Computed values

[GFN1-xTB (tight binding)] TaNb3S4Se4 (P3m1, no. 156): mean density of states in a window of roughly ±0.4 eV centred on E_F = 0.985 states/eV per atom
[LDA] Co2GeSi (P21/c, no. 14) (remark: doubtful): mean density of states in a window of roughly ±0.4 eV centred on E_F = 0.661 states/eV per atom
[PBEsol] Cr3TaNb2C6 (P-6, no. 174): mean density of states in a window of roughly ±0.4 eV centred on E_F = 0.434 states/eV per atom
[PBEsol] L10 MnNi (P4/mmm, no. 123), under 6 GPa pressure (remark: doubtful: the run may have ended in a false, metastable or unconverged electronic or spin state): mean density of states in a window of roughly ±0.4 eV centred on E_F = 0.942 states/eV per atom, largest atomic spin magnetic moment = 2.757 μB
[r²SCAN+D3(BJ)] Nb2WMoSe8 (Pmm2, no. 25), uniaxially strained by -2.25% along [001], zero transverse strain (remark: doubtful: the average over energy may be far from the value at the Fermi level itself, and can even change the other way): mean density of states in a window of roughly ±0.4 eV centred on E_F = 0.431 states/eV per atom
[rev-vdW-DF2] Nb3MoSe8 (Pmm2, no. 25), (010) biaxial strain, ε = -1.5% (remark: doubtful: the k-mesh, or the interpolation on it, may be too coarse): mean density of states in a window of roughly ±0.4 eV centred on E_F = 0.636 states/eV per atom
[LDA] HfZr2Ta5Si4 (Cmm2, no. 35): mean density of states in a window of roughly ±0.4 eV centred on E_F = 0.578 states/eV per atom
[RPBE] La4PbSb2 (I-42d), +1.6% biaxial strain in the (001) plane (remark: doubtful: the average over energy may be far from the value at the Fermi level itself, and can even change the other way): mean density of states in a window of roughly ±0.4 eV centred on E_F = 0.826 states/eV per atom